First-principles data

DFT-PBEsol run on Rb3 Sb1 Se1 Te3 (R3m) finished: enthalpy of formation = -0.67 eV/atom
SCAN run on RbScGaF7 (Immm) (remark: doubtful: it includes the strain energy of another functional's geometry) finished: enthalpy of formation = -3.47 eV/atom
PET-OMat-S (machine-learned potential) run on K1 Li1 P1 Rb1 (P6₃mc) (remark: doubtful: it relaxed to a cell whose proportions differ from the given one's by over 8%) finished: enthalpy of formation = -0.31 eV/atom
DFT-PBEsol run on Cr2 Ge4 Se1 Te5 (C2/m) finished: enthalpy of formation = -0.04 eV/atom
rev-vdW-DF2 run on Hf2 Te6 V1 (C2/m) finished: enthalpy of formation = -0.61 eV/atom
MACE-MPA-0 (machine-learned potential) run on B4 Ga1 N2 P3 (R3m) (remark: doubtful: it includes the strain energy of another functional's geometry) finished: enthalpy of formation = -0.17 eV/atom
DFT-r2SCAN run on La1 Pd1 Sr3 (I4mm) finished: enthalpy of formation = -0.21 eV/atom
DFT-PBEsol run on N1 Ta1 Ti1 (P4/nmm) finished: enthalpy of formation = -0.92 eV/atom
AM05 run on Ba4 Bi5 Sn2 (P2/m) (remark: doubtful: it includes the strain energy of another functional's geometry) finished: enthalpy of formation = -0.74 eV/atom
WC run on Ni3 Pd1 (Imm2) (remark: doubtful: it includes the strain energy of another functional's geometry) finished: enthalpy of formation = 0.09 eV/atom
DFT (LDA) run on HfTiNi2Si2 (R3m) (remark: doubtful: it includes the strain energy of another functional's geometry) finished: enthalpy of formation = -0.85 eV/atom
DFT (LDA) run on Cd4 Se5 Zn1 (I-4) finished: enthalpy of formation = -0.54 eV/atom
DFT-r2SCAN run on Co1 Mo1 Ti1 Zr1 (P4mm) (remark: doubtful: it includes the strain energy of another functional's geometry) finished: enthalpy of formation = -0.14 eV/atom
DFT-HSE06 run on Co3Ni5 (Pmm2) finished: enthalpy of formation = -0.12 eV/atom
revTPSS run on In1 Ti8 (I4/mmm) (remark: doubtful: it includes the strain energy of another functional's geometry) finished: enthalpy of formation = -0.06 eV/atom
LAK run on O1 Ti1 Y3 (Pm-3m) finished: enthalpy of formation = -1.17 eV/atom
mBEEF run on AgPtIn3 (P2/m) (remark: doubtful: it includes the strain energy of another functional's geometry) finished: enthalpy of formation = -0.29 eV/atom
DFT-r2SCAN run on Nb10Sn7 (P-31m) finished: enthalpy of formation = -0.13 eV/atom
SCAN run on Ag1 Cl6 Fr1 K1 Lu1 (F-43m) finished: enthalpy of formation = -2.07 eV/atom
MS-B86bl run on Cu3 In1 Sb2 (Cmcm) (remark: doubtful: it includes the strain energy of another functional's geometry) finished: enthalpy of formation = -0.03 eV/atom
DFT-HSE06 run on Cd1 Cl1 Cs2 I3 (Immm) finished: enthalpy of formation = -1.44 eV/atom
rev-vdW-DF2 run on Se1 Te1 V3 (Cmcm) finished: enthalpy of formation = -0.37 eV/atom
MS-B86bl run on Hg1 K1 Rb1 Sb1 (P6₃mc) finished: enthalpy of formation = -0.28 eV/atom
r²SCAN+D3(BJ) run on Ag2 Cd1 O4 Si1 (I-4) (remark: doubtful: it includes the strain energy of another functional's geometry) finished: enthalpy of formation = -1.49 eV/atom
DFT (LDA) run on Co1 Ge2 Hf1 Y1 (I-4m2) (remark: doubtful: it includes the strain energy of another functional's geometry) finished: enthalpy of formation = -0.63 eV/atom
WC run on Cd1 Mg1 S1 Te1 (Amm2) (remark: doubtful: it includes the strain energy of another functional's geometry) finished: enthalpy of formation = -0.68 eV/atom
TM run on Cu2 Ru1 V1 (P4/mmm) (remark: doubtful) finished: enthalpy of formation = 0.01 eV/atom
DFT-r2SCAN run on manganese hexafluorotitanate (R-3) finished: enthalpy of formation = -3.42 eV/atom
DFT (LDA) run on Hg1 Te2 Zn1 (P3m1) finished: enthalpy of formation = -0.25 eV/atom
MACE-MPA-0 (machine-learned potential) run on Ag4 O8 Si1 Sn1 Zn2 (P1) finished: enthalpy of formation = -1.28 eV/atom
MS1 run on Ag1 Mg1 Pd2 (Fm-3m) finished: enthalpy of formation = -0.44 eV/atom
DFT-HSE06 run on B3 N4 Sb1 (Amm2) (remark: doubtful: it includes the strain energy of another functional's geometry) finished: enthalpy of formation = -0.30 eV/atom